DFT results

We ran LDA on a neutral Ga vacancy (site 1 of 2) in ScGaN2 [Imma] (32-atom cell, from the pure elements) (remark: doubtful: it includes the strain energy of another functional's geometry) and found that its formation energy is 5.7 eV.
When a neutral As vacancy in NiAs-type AlAs [P63/mmc] (72-atom cell, As-rich) is calculated with PBE (remark: doubtful: it includes the strain energy of another functional's geometry), the formation energy is 1.3 eV.
When the neutral tellurium vacancy (site 6 of 6) in BiInSb₂Te₆ [#44] (30-atom supercell, elemental reference states) is calculated with PET-OMat-S (machine-learned potential), the formation energy is -0.5 eV.
We ran SevenNet-l3i5 (machine-learned potential) on a neutral Zr-on-Pb antisite (site 2 of 2) in Pb3ZrTi2O9 [Pmm2] (30-atom cell, from the pure elements) and found that its formation energy is -2.8 eV.
When the neutral fluorine vacancy in RbF [#194] (F-rich case, periodic cell with 32 atoms) is calculated with SevenNet-l3i5 (machine-learned potential), the formation energy is 4.3 eV.
We ran PET-OMat-S (machine-learned potential) on neutral antisite molybdenum on the chromium sublattice in CrMoCN [#25] (32-atom supercell, elemental reference states) and found that its formation energy is 0.0 eV.
We ran r2SCAN on neutral antisite tin on the germanium sublattice in ordered Si₀.₅Ge₀.₁₂₅Sn₀.₃₇₅ [#8] (32-atom supercell, elemental reference states) (remark: doubtful: it includes the strain energy of another functional's geometry) and found that its formation energy is 0.0 eV.
We ran PBEsol on a neutral native zirconium interstitial in ordered Hf₀.₂₅Zr₀.₇₅O₂ [#38] (24-atom supercell, elemental reference states) (remark: doubtful) and found that its formation energy is 2.8 eV.
When a neutral native cesium interstitial in Cs₂HgGeCl₆ [#38] (30-atom supercell, elemental reference states) is calculated with r2SCAN (remark: doubtful: it includes the strain energy of another functional's geometry), the formation energy is -0.5 eV.
When the neutral indium vacancy (next to 1 In and 3 S) in ordered InSe₀.₅S₀.₅ [#187] (32-atom supercell, elemental reference states) is calculated with LDA (remark: doubtful: it includes the strain energy of another functional's geometry), the formation energy is 3.0 eV.
When the neutral germanium vacancy in ordered Sn₀.₇₅Ge₀.₂₅Te [#160] (32-atom supercell, elemental reference states) is calculated with PBE, the formation energy is 0.8 eV.
When the neutral nitrogen vacancy (next to 1 Al, 2 Ga and 1 In) in In₄Ga₃AlN₈ [#81] (32-atom supercell, elemental reference states) is calculated with r2SCAN (remark: doubtful: it includes the strain energy of another functional's geometry), the formation energy is 3.5 eV.
We ran PBEsol on the neutral tellurium vacancy in wurtzite HgTe (Hg-rich case, periodic cell with 36 atoms) and found that its formation energy is 1.8 eV.
We ran r²SCAN+rVV10 on neutral fluorine in an interstitial position in WMo₃Se₄Te₄ [#44] (24-atom supercell, elemental reference states) (remark: doubtful: it includes the strain energy of another functional's geometry) and found that its formation energy is 0.0 eV.
When the neutral phosphorus vacancy (site 7 of 8) in In₂GaAlP₄ [#8] (32-atom supercell, elemental reference states) is calculated with PBEsol (remark: doubtful), the formation energy is 2.3 eV.
When the neutral aluminum vacancy in C15 CaAl₂ (Al-rich case, periodic cell with 24 atoms) is calculated with r2SCAN (remark: doubtful: it includes the strain energy of another functional's geometry), the formation energy is 1.5 eV.